compound & symmetry & theory & calculated direct gap E$_{g}$^dir [eV] \\
\hline
Si4C4O & P-3m1 & HSE06 & 4.12 \\